Calculated properties

Formula	Symmetry	Case	Functional	Remark	Result
Mo(110) with a (2×1) overlayer of 0.5 ML O in threefold hollow sites	-	reaction aniline → NHPh* + H* (by N-H scission, on the surface's metal atoms), 1.12 nm² periodic slab, gas held at 10 Pa	transition-state theory on r²SCAN+rVV10	this method missed its lab check on sticking probabilities; assumes that the H is carried off	log10 of the site-normalised net rate (s⁻¹) at 150 °C, parallel reactions not considered 1.2; log10 of the site-normalised net rate (s⁻¹) at 250 °C, parallel reactions not considered 1.9; log10 of the site-normalised net rate (s⁻¹) at 350 °C, parallel reactions not considered 1.5; log10 of the site-normalised net rate (s⁻¹) at 450 °C, parallel reactions not considered 1.2
the reactant complex of the gas-phase ligand exchange WH2Cp2 + Al(CH3)3 → WH(CH3)Cp2 + AlH(CH3)2	-	singlet	PW6B95-D3(BJ)//ωB97X-D3(BJ)	not checked against measurements	enthalpy relative to the separated reactants at 298 K -79.5 kJ/mol
Si(100)-(2×1) with each dimer carrying OH on one atom and H on the other, OH always on the same side of the row	-	reaction O-H* + O-HfCl3* → (O)2HfCl2* + HCl (later ligand exchange; following O-H* + HfCl4 → O-HfCl3* + HCl; the grafted Hf is bonded to one O and one OH of the surface), 1.18 nm² slab cell	transition-state theory on ωB97M-V//r²SCAN+rVV10	r2SCAN+rVV10 missed its lab check on barriers; the products lie above the transition state	log10(k/s⁻¹) at 100 °C 3.4; log10(k/s⁻¹) at 200 °C 5.2; log10(k/s⁻¹) at 300 °C 6.5; log10(k/s⁻¹) at 400 °C 7.3
crystalline silicon (Fd-3m) with 3.9×10²⁰ cm⁻³ of antimony impurities occupying 0.781% of the lattice sites	-	without spin-orbit coupling, periodic arrangement of neutral dopant atoms, undoped bulk r2SCAN cell dimensions	TASK on r²SCAN geometries	not checked against measurements	EF relative to the CB edge 0.166 eV
dissociative electron attachment to gas-phase GeBrI2 yielding I⁻ and GeBrI	-	-	ωB97M-V//ωB97X-D3(BJ)	not checked against measurements	thermochemical threshold at 0 K -2.06 eV
amorphous InGaZnO_x (In/Ga/Zn molar ratio 1/1/2)	-	In atom (neighbours O at 2.09, 2.15, 2.18, 2.25 and 2.28 Å; nearest metal Zn at 2.80 Å; 2.13 Å from the defect) at an O vacancy (charge +1; the missing O was bonded to 1 In, 1 Ga and 2 Zn; nearest metals Ga at 1.9 Å, Zn at 1.9 Å, In at 2.1 Å, Zn at 2.4 Å and In at 3.3 Å)	LAK on r²SCAN geometries	not checked against measurements; a learned potential made the glass; it may ionize in a larger cell; the isotropic part lacks core polarization; this form is never the stable one in HSE06	a_iso(¹¹⁵In) 130 MHz; A_min(¹¹⁵In) (hyperfine principal value of smallest magnitude) 109 MHz; principal hyperfine parameter Aii of ¹¹⁵In (second largest in magnitude) 113 MHz; A_max(¹¹⁵In) (hyperfine principal value of largest magnitude) 168 MHz
reaction Rh(acac)(CO)2* → Rh(CO)2* + acac* on Rh(111) precovered with 5.1 O per nm²	-	1.57 nm² cell, acac: acetylacetonate	RPBE//rev-vdW-DF2	the barrier may be too high, as the path starts above the reactants' lowest state	TS energy vs. gas-phase reactant 1.40 eV; transition-state destabilisation relative to the clean surface, both energies referenced to the gas (positive = less stable) 1.17 eV
elementary step C2H2_ad → 2 CH_ad on Ir(111) with a Si precoverage of 16.5 × 10¹⁴ atoms/cm²	-	simulation cell of 1.03 nm² in the surface plane	rev-vdW-DF2	this method missed its lab check on clean surfaces' barriers; the layer has a lower arrangement that the search missed; the surface itself rearranges; the layer is metastable	TS energy vs. gas-phase reactant -1.46 eV
the gas-phase ion-pair formation e⁻ + SOBr → SO⁺ + Br⁻ + e⁻	-	-	CCSD(T)//ωB97X-D3(BJ)	not checked against measurements	thermochemical threshold at 0 K 8.71 eV
bare copper(111)	-	reaction [C4H9O3P]H* + Hf(OtBu)4 → [C4H9O3P]Hf(OtBu)3* + tBuOH (Hf(OtBu)4 = tetrakis(tert-butoxo)hafnium) at a full inhibitor layer of butylphosphonic acid (bound by BuPO3H2 → PC4H10O3* + ½ H2; 5.4 per nm²), less one molecule per cell,, 1.48 nm² periodic slab, gas held at 10 Pa	transition-state theory on optB88-vdW//r²SCAN+rVV10	not checked against measurements; a higher saddle may lie on the way; an unconfirmed saddle; the reference layer relaxed to a lower form; with estimated vibrations	activation energy of the reaction from the adsorbed state, from the local Arrhenius slope at 250 °C 2.77 eV; log10 of the rate constant from the adsorbed state in s⁻¹ at 250 °C -14.0; decadic logarithm of the reaction probability per incident molecule at 250 °C -25.2
Re	P63/mmc	Si on Re's site at the I2 stacking fault on (0001)	r2SCAN	this method missed its lab check; the reference site may not be converged	change in fault energy per 1% of sites, estimated for a dilute random solid solution 24.1 mJ/m²
Al–Si pair (neutral atoms, isolated)	-	lowest electronic state obtained, classical binary collision, repulsive part of the potential only, energy in the centre-of-mass frame	scalar-relativistic MP2	not checked against measurements	momentum-transfer cross section at 100 eV 2.66 Å²; momentum-transfer cross section at 300 eV 1.41 Å²; momentum-transfer cross section at 1000 eV 0.644 Å²; momentum-transfer cross section at 3000 eV 0.253 Å²
amorphous In-Ga mixed oxide with a molar In-to-Ga ratio of 3:1	-	In atom (neighbours O at 2.10, 2.15, 2.15 and 2.21 Å; nearest metal In at 2.90 Å; 4.79 Å from the defect) with the most spin in its sphere at an O vacancy holding one H (charge 0; as H on metal; the missing O was bonded to 2 In and 2 Ga; nearest metals Ga at 2.0 Å, In at 2.3 Å, Ga at 2.4 Å, In at 2.4 Å and Ga at 3.4 Å)	HSE06 on r²SCAN geometries	a learned potential made the glass; it may ionize in a larger cell; this form is never the stable one in HSE06	local s spin magnetization inside the PAW sphere 0.143 electrons; spin-up minus spin-down p occupancy of the atom's PAW sphere 0.096 electrons; local d spin magnetization in the PAW sphere 0.007 electrons
the reaction Ni(dmap)2(g) + 2 SiH3CH3(g) → NiSi2(s) + CH3N(CH3)CH2C(CH3)O(g) + CH3NCH2(g) + HCHO(g) + C2H2(g) + 5 H2(g) + 2 CH3(g)	-	dmap: 1-dimethylamino-2-propoxide	r²SCAN+rVV10//rev-vdW-DF2	this method missed its lab check, putting depositions too far uphill	ΔE_elec of reaction 9.04 eV; Gibbs free energy of reaction at 200 °C and 1 bar partial pressure of each gas 2.18 eV; Gibbs free energy of reaction at 300 °C and 1 bar partial pressure of each gas 0.98 eV; Gibbs free energy of reaction at 400 °C and 1 bar partial pressure of each gas -0.23 eV
hydroxylated (-111)-oriented monoclinic HfO2 surface with 2.3 × 10¹⁴ terminal and 2.3 × 10¹⁴ bridging OH per cm²	-	band of the bend of OH bonded to two Hf (the 2nd highest in wavenumber of 5 such; one mode per cell) at the reacting site after the step O-HfCl3* + H2O → O-HfCl2(OH)* + HCl (earlier: HfCl4 binds at O-H and loses Cl as HCl), lateral cell size 1.3 nm²	rev-vdW-DF2	not checked against measurements; the product may have lower forms	infrared intensity I⊥ (per cell, field perpendicular to the surface plane) 61 km/mol
amorphous In-Ga mixed oxide with a molar In-to-Ga ratio of 1:5	-	Ga atom (bonded to 4 O; 3.02 Å from the defect) at interstitial H (charge +1; as a hydroxyl; nearest metals In at 2.4 Å, Ga at 2.5 Å, In at 2.6 Å, Ga at 3.0 Å and Ga at 3.4 Å)	r2SCAN	not checked against measurements; a learned potential made the glass; without the cell's charged background, about 0.2 eV higher per unit of positive charge; with the core hole its sign may differ	initial-state Ga 1s binding energy relative to the average for gallium in the defect-free film 0.20 eV; initial-state ΔBE(Ga 1s) vs. the same atom without the defect 0.01 eV